We ran r2SCAN meta-GGA on an O atom (neighbours Zn at 1.94 Å (which has 4 O), Zn at 1.95 Å (4 O), Zn at 2.04 Å (4 O), In at 2.23 Å (3 O); 3.5 Å from the defect) at an O vacancy holding one H (charge -1; as H on metal; the missing O was bonded to 1 In, 1 Ga and 1 Zn; nearest metals In at 1.7 Å, Zn at 1.8 Å, Ga at 2.3 Å, In at 3.7 Å and In at 4.2 Å) in a-InGaZnO4 (low density, 4.75 g/cc) (remark: not checked against measurements; a learned potential made the glass; metals trap two of the electrons, and in HSE06 such forms are almost never as stable as charge +1; without the cell's charged background, about 0.2 eV higher per unit of positive charge; with the core hole its sign may differ) and found that its O 1s binding energy shift in the initial-state approximation, relative to the O mean in the pristine film is 0.02 eV and its O 1s binding energy shift without final-state effects, relative to the same atom in the absence of the defect is -0.74 eV.